First-principles data

When trigonal SrPdTeO<sub>6</sub> (space group #149) is calculated with AMSET without the carriers' screening of phonons (r2SCAN's bands fitted to HSE06's, with spin-orbit coupling), the electron mobility at 600 K (AMSET) is 1 cm²/Vs, the n-type PF_max at 600 K calculated with AMSET is 2.5 μW/(cm K²), the thermoelectric power from AMSET for 10¹⁹ electrons/cm³ at 600 K is -548 uV/K, the peak n-type ZT at 600 K with an assumed lattice thermal conductivity is 0.14, the AMSET electron mobility along the second-best axis at 600 K is 1 cm²/Vs and the 1/τ<sub>POP</sub> (electrons, pure crystal, 600 K) is 675.2 per ps.
When BaCu2O2 (space group I41/amd) is calculated with AMSET without the carriers' screening of phonons (r2SCAN's bands fitted to HSE06's, with spin-orbit coupling), the electron mobility at 600 K (AMSET) is 12 cm²/Vs, the n-type PF_max at 600 K calculated with AMSET is 2.5 μW/(cm K²), the thermoelectric power from AMSET for 10¹⁹ electrons/cm³ at 600 K is -282 uV/K, the peak n-type ZT at 600 K with an assumed lattice thermal conductivity is 0.13, the AMSET electron mobility along the second-best axis at 600 K is 15 cm²/Vs and the 1/τ<sub>POP</sub> (electrons, pure crystal, 600 K) is 350.5 per ps.
When Sb2TeS2 (space group R-3m) is calculated with AMSET without the carriers' screening of phonons (r2SCAN's bands fitted to HSE06's, with spin-orbit coupling), the electron mobility at 600 K (AMSET) is 44 cm²/Vs, the n-type PF_max at 600 K calculated with AMSET is 17.3 μW/(cm K²), the thermoelectric power from AMSET for 10¹⁹ electrons/cm³ at 600 K is -354 uV/K, the peak n-type ZT at 600 K with an assumed lattice thermal conductivity is 0.70, the AMSET electron mobility along the second-best axis at 600 K is 59 cm²/Vs and the 1/τ<sub>POP</sub> (electrons, pure crystal, 600 K) is 120.7 per ps.
When monoclinic Sr<sub>5</sub>P<sub>8</sub> (space group #12) is calculated with AMSET without the carriers' screening of phonons (r2SCAN's bands fitted to HSE06's, with spin-orbit coupling), the electron mobility at 600 K (AMSET) is 8 cm²/Vs, the n-type PF_max at 600 K calculated with AMSET is 9.7 μW/(cm K²), the thermoelectric power from AMSET for 10¹⁹ electrons/cm³ at 600 K is -451 uV/K, the peak n-type ZT at 600 K with an assumed lattice thermal conductivity is 0.46, the AMSET electron mobility along the second-best axis at 600 K is 9 cm²/Vs and the 1/τ<sub>POP</sub> (electrons, pure crystal, 600 K) is 296.2 per ps.
When tetragonal AgMg<sub>2</sub>GaSe<sub>4</sub> (space group #121) is calculated with AMSET without the carriers' screening of phonons (r2SCAN's bands fitted to HSE06's, with spin-orbit coupling), the electron mobility at 600 K (AMSET) is 97 cm²/Vs, the n-type PF_max at 600 K calculated with AMSET is 3.9 μW/(cm K²), the thermoelectric power from AMSET for 10¹⁹ electrons/cm³ at 600 K is -180 uV/K, the peak n-type ZT at 600 K with an assumed lattice thermal conductivity is 0.20, the AMSET electron mobility along the second-best axis at 600 K is 96 cm²/Vs and the 1/τ<sub>POP</sub> (electrons, pure crystal, 600 K) is 89.3 per ps.
When Hg2ZnTe2S (space group Cmc21) is calculated with AMSET without the carriers' screening of phonons (r2SCAN's bands fitted to HSE06's, with spin-orbit coupling), the electron mobility at 600 K (AMSET) is 349 cm²/Vs, the n-type PF_max at 600 K calculated with AMSET is 4.3 μW/(cm K²), the thermoelectric power from AMSET for 10¹⁹ electrons/cm³ at 600 K is -102 uV/K, the peak n-type ZT at 600 K with an assumed lattice thermal conductivity is 0.21, the AMSET electron mobility along the second-best axis at 600 K is 328 cm²/Vs and the 1/τ<sub>POP</sub> (electrons, pure crystal, 600 K) is 57.4 per ps.
We ran AMSET without the carriers' screening of phonons (r2SCAN's bands fitted to HSE06's, with spin-orbit coupling) on hexagonal Li<sub>3</sub>Sb (space group #194) and found that its electron mobility at 600 K (AMSET) is 66 cm²/Vs, its n-type PF_max at 600 K calculated with AMSET is 10.3 μW/(cm K²), its thermoelectric power from AMSET for 10¹⁹ electrons/cm³ at 600 K is -276 uV/K, its peak n-type ZT at 600 K with an assumed lattice thermal conductivity is 0.43, its AMSET electron mobility along the second-best axis at 600 K is 59 cm²/Vs and its 1/τ<sub>POP</sub> (electrons, pure crystal, 600 K) is 95.0 per ps.
When Y2Te3 (space group Fddd) is calculated with AMSET without the carriers' screening of phonons (r2SCAN's bands fitted to HSE06's, with spin-orbit coupling), the electron mobility at 600 K (AMSET) is 29 cm²/Vs, the n-type PF_max at 600 K calculated with AMSET is 14.2 μW/(cm K²), the thermoelectric power from AMSET for 10¹⁹ electrons/cm³ at 600 K is -370 uV/K, the peak n-type ZT at 600 K with an assumed lattice thermal conductivity is 0.57, the AMSET electron mobility along the second-best axis at 600 K is 29 cm²/Vs and the 1/τ<sub>POP</sub> (electrons, pure crystal, 600 K) is 169.1 per ps.